First-principles data

compound & space group & case & functional & result \\
\hline
Sc₂Ge₂S₅ & P3̄m1, trigonal & - & DFT (PBE) & electron effective mass m* 0.38 m₀ \\
SrCeO₃ & P3m1, trigonal & (0001) biaxial strain, ε = -4.5% & DFT (PBE) & static k value 21.0 \\